Computed values

## tetragonal YInV2O8 (100) [I-4m2], 3.5 Å thick
HISS results
computed band gap: 4.61 eV

## triclinic AuSb2F12 [P-1]
TM results
remark: doubtful: the average over energy may be far from the value at the Fermi level itself, and can even change the other way
electronic DOS in a window of about ±0.4 eV centered on the Fermi energy: 0.183 states/eV per atom

## monoclinic ordered PtI0.5BrCl1.5 [Cc]
PET-OMat-S+D3(BJ) (machine-learned potential) results
formation energy per atom: -0.56 eV per atom

## tetragonal MgIn4Ga4 (001) [I4/mmm], 7.1 Å thick
GAM results
remark: doubtful
electronic DOS in a window of about ±0.2 eV centered on the Fermi energy: 0.243 states/eV per atom

## HfSiC2 [Pmc21], (010) surface, 6.2 Å film
DFT (LDA) results
remark: doubtful: it includes the strain energy of another functional's geometry
surface energy per unit area: 2.35 J/m²

## tetragonal Mg2NbRh4In [P4/mmm], Ga-for-In substitution, substitution level 1/4
PET-OMat-S (machine-learned potential) results
substitution energy E_sub: -0.42 eV

## rhombohedral MoIr3O8 [R-3]
DFT (LDA) results
electronic DOS in a window of about ±0.4 eV centered on the Fermi energy: 0.384 states/eV per atom

## Fe2Co2Pd4As3P [Fmm2]
OFR2 results
remark: doubtful: it includes the strain energy of another functional's geometry
formation energy per atom: -0.33 eV per atom

## trigonal Mn6CN2 [P-31m]
hybrid DFT (HSE06) results
electronic DOS in a window of about ±0.4 eV centered on the Fermi energy: 0.362 states/eV per atom
spin polarization ratio near the Fermi energy: -29.01 %
maximum local spin moment: 3.085 μ_B

## trigonal ordered Rb0.5Na0.5PbAs (11-20) [P3m1], 6.4 Å thick
AM05 results
electron affinity (EA): 2.69 eV

## tetragonal YPd3Ga4 [P4/mmm]
DFT (r2SCAN) results
cell parameter a: 4.135 Å
unit-cell parameter c: 8.471 Å

## monoclinic AgPd3Zn2Si4 [C2]
PET-OMAD-S (machine-learned potential) results
shear modulus (VRH average): 41.40 GPa
aggregate Young's modulus Y (VRH): 111.5 GPa
maximum zone-centre vibrational frequency of the computational cell: 428.3 cm^-1
mixing energy relative to Pd2ZnSi2 and Ag2ZnSi2 in the C2/m structure: 0.914 meV per atom
Poisson's ratio (Voigt–Reuss–Hill average): 0.347
polycrystalline longitudinal sound velocity: 5.059 km/s